Simulation summary

1. aqueous cleavage of the Si-O bond of Si(OSi(OH)3)2F-OSi(OH)3 (a cluster model of SiO2) by H3PO4, 3 further explicit waters, etchant at 1 mol/L, associative path: r2SCAN-D4/SMD//B3LYP-D4 (remark: this method missed its lab check) Gibbs energy of the reactant complex relative to the separated reactants (25 °C) -14.2 kJ/mol, Gibbs energy of the first transition state relative to the separated reactants (Si-O forms, 25 °C) 37.3 kJ/mol, Gibbs energy of the intermediate relative to the separated reactants (adduct, 25 °C) 34.6 kJ/mol, Gibbs energy of the second transition state relative to the separated reactants (Si-O breaks and H transfer, 25 °C) 56.0 kJ/mol, Gibbs energy of the product complex relative to the separated reactants (25 °C) 10.5 kJ/mol
2. Ti adatom on free-standing single-layer 1H-MoS<sub>2</sub> under 4% biaxial tensile strain, with one S vacancy in the top face and one in the bottom face as close as possible, where it lands, in a periodic sheet of 79 atoms: r2SCAN+rVV10 highest filled level relative to the vacuum (on the atom's side) -5.58 eV, lowest empty level relative to the vacuum (on the atom's side) -4.78 eV
3. underdense amorphous InGaZnO<sub>4</sub> of density 4.75 g/cm³, O atom (bonded to 1 In and 2 Ga at 1.84 to 2.25 Å), defect-free, quenched sample 3: HSE06 on r2SCAN geometries (remark: such values missed their lab check; a learned potential made the glass) quadrupole coupling C_Q of ¹⁷O 5.46 MHz
4. bare alpha-Al<sub>2</sub>O<sub>3</sub> (0001), Al atom (in C4H10AlO; bonded to O and C, and to 3 O of the surface) of reacted AlMe2(OiPr) (split into C4H10AlO (on Al and O) and CH3 (on Al)), coverage 0.73 per nm²: PBEsol ΔSCF on r2SCAN+rVV10 geometries (remark: not checked against measurements; other products may be lower) core-level Al 2p3/2 binding-energy shift (relative to Al bonded to O and 2 C in gaseous AlMe2(OiPr)) 0.38 eV
5. the gas-phase ion-pair formation e⁻ + ZnMe(iBu) → ZnMe⁻ + iBu⁺ (rearranged) + e⁻: PBE0-D3(BJ)//ωB97X-D3(BJ) (remark: not checked against measurements) thermochemical threshold energy at 0 K 8.54 eV
6. gaseous TaEtCl3, name: trichloro(ethyl)tantalum: ωB97X-D3(BJ) largest Cl-Ta-Cl angle 128 degrees
7. methyl-functionalized amorphous SiO<sub>2</sub> (model of SiOCH) with 2.8 Si-CH<sub>3</sub>/nm² and 1.4 OH/nm², Mo(CO)6 adsorbed, 1.45 nm² cell: transition-state theory on r2SCAN+rVV10 (remark: not checked against measurements; one patch of a glass that a learned potential made; the slab may have a lower form) Arrhenius activation energy of molecular desorption (250 °C) 0.49 eV, log10 of the prefactor of molecular desorption in s⁻¹ (250 °C) 16.9, log10 of the rate constant of molecular desorption in s⁻¹ (150 °C) 11.0, log10 of the rate constant of molecular desorption in s⁻¹ (250 °C) 12.1, log10 of the rate constant of molecular desorption in s⁻¹ (350 °C) 12.9
8. bare TiN(100), Cl atom (in ClMoO2; bonded to Mo, and to Ti of the surface) of the adsorbed product of the step MoO2Cl2 → MoO2Cl* + Cl*, coverage 0.86 per nm²: PBEsol ΔSCF on r2SCAN+rVV10 geometries (remark: its lab check passed, but had no case like this; the product may have lower forms) core-level Cl 2p3/2 binding energy (from the Fermi level, calibrated to one measured line) 199.49 eV
9. Ruddlesden-Popper Sr4Ti3O10 with 2 Al for Ti and 1 O vacancy in 2 formula units, lowest arrangement found, stress-free, space group Amm2: PBEsol (remark: not checked against measurements) lowest zone-center optical phonon (33-atom cell, no LO-TO splitting) 32 cm-1, highest zone-center optical phonon (33-atom cell, no LO-TO splitting) 856 cm-1
10. amorphous In-Ga oxide (In:Ga = 1:1), In atom (neighbours O at 2.12, 2.12, 2.14 and 2.27 Å; H at 1.78 and 2.34 Å; nearest metal Ga at 3.07 Å; 1.78 Å from the defect) at an O vacancy holding two H (charge 0; as two H on metals; the missing O was bonded to 2 In and 1 Ga; nearest metals Ga at 1.9 Å, In at 2.1 Å, In at 2.2 Å, Ga at 3.6 Å and In at 3.7 Å): LAK ΔSCF on r2SCAN geometries (remark: not checked against measurements; a learned potential made the glass) core-level In 3d binding-energy shift (relative to its element's mean in the defect-free film) -0.14 eV
11. [Al(H<sub>2</sub>O)<sub>6</sub>]³⁺(aq) + C<sub>7</sub>H<sub>3</sub>NO<sub>4</sub>²⁻(aq) ⇌ [Al(C<sub>7</sub>H<sub>3</sub>NO<sub>4</sub>)(H<sub>2</sub>O)<sub>3</sub>]⁺(aq) + 3 H<sub>2</sub>O, ligand, in any protonation state: dipicolinate: PBE0-D3(BJ)/SMD//B3LYP-D4 with no outer waters (remark: the same calculation in ωB97M-V/SMD missed its lab check; the method's mean absolute error on like measurements is 8.8 log units) log10 of the binding constant at 25 °C 29.1
12. a CuInP2S6-type monolayer of CuInP2S6, at -1% biaxial strain, relaxed from a polar start, dipole pointing up: LDA (remark: the same calculation in r2SCAN+rVV10 missed its lab check) height of the mobile cation above the layer's middle 1.376 Å